Calculations on La1 S3 Y1 [P21/m, #11] with r²SCAN yield a mean on site force constant (La) of 116 N/m, a mean on site force constant (Y) of 132 N/m and a mean on site force constant (S) of 99 N/m.

Calculations on Cs2 F6 Nb1 [C2/m, #12] with r²SCAN yield a computed least direct gap of 0.79 eV.